First-principles data

Calculations on Ca2Co2SiN (Immm) with MACE-MPA-0 (machine-learned potential) (remark: without LO-TO splitting) yield a maximum zone-center phonon frequency (no LO-TO splitting) of 699 1/cm.
With hybrid DFT (HSE06), we obtain for NbCr3Al2C2 (P3m1) (remark: without LO-TO splitting) a maximum zone-center phonon frequency (no LO-TO splitting) of 710 1/cm.